DFT results

PBE0-D3(BJ)//ωB97X-D3(BJ) gives cleavage of the YCl2(OH2)–Cl bond in gas-phase YCl3(OH2) (remark: not checked against measurements) a bond dissociation energy at 0 K of 5.52 eV.
r2SCAN+rVV10 gives initially bare amorphous HfO2, after replacing 10.0 O per nm² by S (1.20 nm² cell) (remark: a rebuilt layer, which a real surface needn't reach; one patch of a glass that a learned potential made; the slab may be too thin) a highest occupied level of the slab's upper half (relative to vacuum) of -6.76 eV and a lowest unoccupied level of the slab's upper half (relative to vacuum) of -4.61 eV.
r²SCAN predicts that Zr on In's site in bixbyite In2O3 in Ia-3 (on the 24d site with 6 O neighbours at a mean 2.19 Å) has a distance from the Zr atom to its nearest neighbour, O (charge +1) of 2.08 Å and a displacement of the Zr atom from the lattice site (charge +1) of 0.00 Å.
rev-vdW-DF2 predicts that the elementary step cyclo[C(CH2CH3)(SiI)CHCHCHCH]* ⟶ cyclo[C(CH2CH3)(Si)CHCHCHCH]* + I* on the Ru/Si-terminated (110) facet of RuSi in the CsCl structure (remark: this method missed its lab check; close to its periodic image, so may depend on the cell's size; DFT didn't follow the whole path) has an activation barrier from the adsorbed reactant of 0.19 eV.
RPBE//rev-vdW-DF2 predicts that H2_ad → 2 H_ad on Ru(0001) with a preadsorbed O layer of 11.8 atoms nm⁻² (1.02 nm² surface supercell) (remark: not checked against measurements; a stray imaginary mode, so a lower structure may lie near) has a reaction energy (each species adsorbed separately) of 0.02 eV.
PBE0-D3(BJ)//ωB97X-D3(BJ) predicts that gaseous GeCl2(NEtMe) (name: dichloro(ethylmethylamido)germanium) (remark: not checked against measurements; the ion is at best metastable) has an adiabatic ionization energy of 7.33 eV.
HSE predicts that substitutional Y on the Si site in 4H-silicon carbide (at the 2a Wyckoff position with 4 C nearest neighbours, average distance 1.88 Å) (remark: not checked against measurements) has an emission width at 300 K (electron capture at charge 0) of 0.49 eV.
LAK on r2SCAN geometries predicts that an In atom (bonded to 5 O; 3.52 Å from the defect) at an O vacancy (charge +2; the missing O was bonded to 1 In and 3 Ga; nearest metals In at 2.0 Å, Ga at 2.3 Å, Ga at 2.5 Å, Ga at 2.6 Å and Ga at 2.9 Å) in amorphous In-Ga-O with In:Ga = 1:1 (remark: such values missed their lab check, which had only other elements; a learned potential made the glass) has a quadrupole coupling C_Q of ¹¹⁵In of -259 MHz.
r2SCAN on r2SCAN+rVV10 geometries gives an F atom (bonded to Ta of the surface; one of 2 alike) of reacted octafluorocyclobutane (split into C4F6 (on Ta) and 2 × F (on Ta)) on clean (100) facet of the cubic polymorph of TaN (distorted structure) (adsorbed at an areal density of 0.65/nm²) (remark: the thin slab distorts; the surface is metastable, as it has a lower form; other products may be lower) a Bader charge of F (ground state) of -0.70 e, a Bader charge of F (with the core hole, counting its charge) of 0.00 e and an adsorbate's gain of Bader electrons with the core hole (which overstates the charge transfer) of 0.35.
harmonic transition-state theory on optB88-vdW//rev-vdW-DF2 predicts that the elementary step CoH(PF3)3* → CoH(PF3)2* + PF3* on CoSi(100) with mixed Co/Si termination (remark: the same calculation in rev-vdW-DF2 missed its lab check on barriers) has a log10 of the forward rate constant in s⁻¹ (200 °C) of 8.7, a log10 of the forward rate constant in s⁻¹ (300 °C) of 9.4, a log10 of the forward rate constant in s⁻¹ (400 °C) of 9.9 and a log10 of the backward rate constant in s⁻¹ (300 °C, per site at unit coverages) of -1.8.
rev-vdW-DF2 predicts that the CH3C(CH2)(CH3)NH2 adsorbate on Cu(111) (remark: this method missed its lab check) has a formation energy (against CH4(g), NH3(g) and H2(g)) of 2.73 eV.
transition-state theory on optB88-vdW//r2SCAN+rVV10 predicts that the reaction Mo(cht)(CO)3 → Mo(cht)(CO)2* + CO (Mo(cht)(CO)3 = tricarbonyl(cycloheptatriene)molybdenum) at a full inhibitor layer of trimethoxy(propyl)silane (bound by Si(nPr)(OMe)3 + H* → SiC5H13O2* + CH4O; 2.8 per nm²), less one molecule per cell, on amorphous SiO2 with 4.1 OH per nm² (1.45 nm² cell, gas at 10 Pa) (remark: not checked against measurements; from a constrained structure, not a true saddle; one patch of a glass that a learned potential made; the slab has a lower form; with estimated vibrations) has a Arrhenius activation energy of the reaction from the adsorbed state (250 °C) of 1.47 eV, a log10 of the rate constant of the reaction from the adsorbed state in s⁻¹ (250 °C) of -1.3, a log10 of the reverse rate constant in s⁻¹ (250 °C) of 9.6 and a log10 of the reaction probability per collision (250 °C) of -8.6.
scalar-relativistic ωB97M-V gives a neutral I atom interacting with a neutral Ba atom in vacuum (spin-polarized (unrestricted), lowest state found) (remark: unlike r2SCAN's) a net number of unpaired spins (1.1 Å apart) of 1 and a net number of unpaired spins (1.3 Å apart) of 1.
scalar-relativistic r2SCAN predicts that an isolated pair of neutral Cd and Hf atoms (lowest electronic state found, relative to the separate atoms) (remark: not checked against measurements) has an interaction energy (0.9 Å apart) of 405.1 eV and an interaction energy (1 Å apart) of 251.0 eV.
r2SCAN+rVV10 gives single hafnium adatom on a suspended hexagonal SiO2 bilayer without defects (TS for passing through the sheet) a distance from the sheet's mid-plane of 0.05 Å, a Bader charge of Hf of 1.32 e, a Hirshfeld moment of Hf of 0.02 μB, a net spin moment of 0 μB, a shortest Hf-O distance of 1.94 Å and a shortest Hf-Si distance of 2.53 Å.
PBE0-D3(BJ)/SMD//B3LYP-D4 gives the rupture of the Si–N linkage of Si(NH2)F2–NH2 (a molecular model of silicon nitride) on reaction with the F⁻ ion in water (1 M etchant, 3 more waters treated explicitly, associative channel) (remark: this method missed its lab check) a Gibbs energy of the reactant complex relative to the separated reactants (25 °C) of 37.4 kJ/mol, a Gibbs energy of the first transition state relative to the separated reactants (Si-O forms, 25 °C) of 45.8 kJ/mol, a Gibbs energy of the first intermediate relative to the separated reactants (adduct, 25 °C) of 36.1 kJ/mol, a Gibbs energy of the second transition state relative to the separated reactants (2 H transfers, 25 °C) of 46.3 kJ/mol, a Gibbs energy of the second intermediate relative to the separated reactants (adduct, 25 °C) of 22.1 kJ/mol and a Gibbs energy of the third intermediate relative to the separated reactants (adduct, 25 °C) of -11.9 kJ/mol.
RPBE//rev-vdW-DF2 gives SiCl2I2 adsorbed on the (110) facet of Mo3Si with Si as the terminating layer (remark: the same calculation in rev-vdW-DF2 missed its lab check) an adsorption energy (negative if bound) of -0.61 eV and a formation energy (against HCl(g), SiH4(g), HI(g) and H2(g)) of -3.10 eV.
ωB97M(2)//PBE0-D3(BJ) gives the gas-phase reaction Sc(SiH3)3 → Sc(SiH3)2 + SiH3 (remark: not checked against measurements) a bond dissociation enthalpy at 298 K of 210.1 kJ/mol.
ωB97M-V//ωB97X-D3(BJ) gives gaseous SiEt(NMe2)2⁺ (cation of: bis(dimethylamido)(ethyl)silicon) a ground-state spin multiplicity of 1.
CCSD(T)//ωB97X-D3(BJ) predicts that dissociative electron attachment to gas-phase CrH producing Cr⁻ and H (remark: not checked against measurements) has a thermochemical threshold energy at 0 K of 1.59 eV.
r²SCAN gives substitutional N at the O site in a-InGaZnO with In:Ga:Zn = 3:1:2 (charge 0, with N bonded to Ga at 1.89 Å, Zn at 1.94 Å, In at 2.11 Å, In at 2.50 Å) (remark: a learned potential made the glass; a lower form of another sort isn't counted) a Bader charge of that N of -1.21 e.
r2SCAN ΔSCF on r2SCAN+rVV10 geometries predicts that an Al atom (bonded to O and 2 C, and to N of the surface) of intact adsorbed AlMe2(OiPr) on AlN(0001) with 0.75 ML NH2 and 0.25 ML NH3 together capping every top Al atom (adsorbed at an areal density of 1.00/nm²) (remark: not checked against measurements; the slab has an unscreened polarization field) has a core-level Al 2p3/2 binding-energy shift (relative to Al bonded to O and 2 C in gaseous AlMe2(OiPr)) of -2.72 eV, an initial-state part of the Al 2p3/2 shift (relative to Al bonded to O and 2 C in gaseous AlMe2(OiPr)) of -1.46 eV and a final-state (screening) part of the Al 2p3/2 shift (relative to Al bonded to O and 2 C in gaseous AlMe2(OiPr)) of -1.26 eV.
PBE0-D3(BJ)/SMD//B3LYP-D4 gives the aqueous cleavage of the Ge-H bond of Ge(GeH3)3-H (a cluster model of germanium) by HF2⁻ (3 further explicit waters, etchant at 1 mol/L, direct path with no adduct) (remark: this method missed its lab check) a Gibbs energy of the reactant complex relative to the separated reactants (25 °C) of 28.4 kJ/mol, a Gibbs energy of the transition state relative to the separated reactants (Ge-F forms, Ge-H breaks and H transfer, 25 °C) of 136.9 kJ/mol and a Gibbs energy of the product complex relative to the separated reactants (25 °C) of 44.0 kJ/mol.
r²SCAN predicts that an O atom (bonded to 1 In and 2 Ga; to 1 In and 3 Ga without the defect; 3.58 Å from the defect) at interstitial H (charge -1; as a hydroxyl; nearest metals In at 2.6 Å, Ga at 2.6 Å, In at 2.6 Å, Ga at 2.9 Å and Ga at 3.3 Å) in amorphous 1:2:1 indium-gallium-zinc oxide (remark: such values missed their lab check; a learned potential made the glass; metals trap two of the electrons, and in HSE06 such forms are almost never as stable as charge +1; includes a lasting rearrangement of the glass; the sign means little, as η is near 1) has a quadrupole coupling C_Q of ¹⁷O of -4.94 MHz and a field-gradient asymmetry η of 0.92.
r²SCAN gives wurtzite ZnO with Mg on 50% of the cation sites ((0001) film at -1% biaxial strain, one quasi-random Zn24Mg24O48 cell) (remark: not checked against measurements) an electromechanical coupling kt² of 11.0 %.
ωB97X-D3(BJ) predicts that the gas-phase reaction Ru(C2H5)Cp(CO)2 + cyclo[OSiH2OSiH2] → Ru(OSiH2OSiH2CH2CH3)Cp(CO)2 (second reactant: a molecular model of a siloxane ring of two Si; surface modeled: silica) has an activation entropy at 298 K and 1 bar (from separated reactants, singlet path) of -175.7 J/(mol K) and a zero-point contribution to the activation enthalpy (from separated reactants, singlet path) of -3.5 kJ/mol.
HISS + transition-state theory with r2SCAN prefactors gives oxygen vacancy in amorphous Ga–Zn–O (Ga:Zn = 2:1) (avg. over sites) (remark: a learned potential made the glass; not checked against measurements) a log10 of the lowest-barrier hop's rate per second (charge +2, the vacancy moves, at 100 °C) of 1.1, a log10 of the lowest-barrier hop's rate per second (charge +2, the vacancy moves, at 250 °C) of 4.6 and a log10 of the lowest-barrier hop's rate per second (charge +2, the vacancy moves, at 400 °C) of 6.5.
B2GP-PLYP-D3(BJ)//ωB97X-D3(BJ) gives the gas-phase dissociative electron attachment e⁻ + 4-CF3C6H4NH2 → C7H5F3N (SMILES [NH]c1ccc(C(F)(F)F)cc1) + H⁻ (parent molecule: 4-(trifluoromethyl)aniline) (remark: not checked against measurements; spin-contaminated) a thermochemical threshold energy at 0 K of 3.59 eV.
binary-encounter-Bethe (BEB) theory on Hartree-Fock orbitals with an ωB97M-V threshold gives gaseous Ru(EtCp) (name: (ethylcyclopentadienyl)ruthenium) (remark: not checked against measurements; Hartree-Fock's electronic state may differ from DFT's) a total electron-impact ionization cross section at 8 eV of 0.528 Å², a total electron-impact ionization cross section at 10 eV of 1.48 Å², a total electron-impact ionization cross section at 12 eV of 2.91 Å², a total electron-impact ionization cross section at 15 eV of 5.40 Å², a total electron-impact ionization cross section at 20 eV of 10.1 Å² and a total electron-impact ionization cross section at 30 eV of 16.8 Å².
r2SCAN with HSE06 band edges gives substitutional Si on the O site in ferroelectric lithium tantalate in R3c (remark: an unsure finite-size correction; the host's gap is unsure) a transition level above valence band (+6/+4) of 3.91 eV and a transition level below conduction band (+6/+4) of 1.53 eV.
transition-state theory on rev-vdW-DF2//r2SCAN+rVV10 gives the reaction Hf(NMe2)4 → C8H23HfN4* + H* (by C-H scission; Hf(NMe2)4 = tetrakis(dimethylamido)hafnium) at a full inhibitor layer of aniline (bound by aniline → C6H6N* + ½ H2; 4.3 per nm²), less one molecule per cell, on bare NiAl(110) (0.92 nm² cell, gas at 10 Pa) (remark: not checked against measurements; a product has no bond to the surface, and might desorb; assumes that the H is carried off; crowded by its periodic images; with estimated vibrations) a log10 of the net rate per site in s⁻¹, ignoring competing reactions (150 °C) of -15.8, a log10 of the net rate per site in s⁻¹, ignoring competing reactions (250 °C) of -14.0 and a log10 of the net rate per site in s⁻¹, ignoring competing reactions (350 °C) of -12.8.
RPBE ΔSCF on r2SCAN+rVV10 geometries predicts that a C atom (in C8H21N2Si; bonded to 3 H and C; one of 6 alike) of reacted SiH2(NHtBu)2 (split into C8H21N2Si (on Si and Ti) and H (on Si)) on bare C54-phase TiSi2(001) (adsorbed at an areal density of 0.64/nm²) (remark: not checked against measurements; the thin slab distorts; the surface is metastable, as it has a lower form; other products may be lower; the hole is probably overscreened in this small cell) has a core-level C 1s binding-energy shift (relative to C bonded to 3 H and C in gaseous SiH2(NHtBu)2, after adding the adsorbate-free surface's work function) of -1.20 eV.